Computed values

[r2SCAN+rVV10] aurous iodide (Cmme, orthorhombic): net moment = 0.0 μB/atom
[DFT-r2SCAN] BaAgIn₂Bi (I4mm, tetragonal): net moment = 0.0 μB/atom
[r2SCAN+rVV10] GeI₃F (R3m, rhombohedral): net moment = 0.0 μB/atom
[DFT-PBEsol] PbThSe (P4/nmm, tetragonal): net moment = 0.0 μB/atom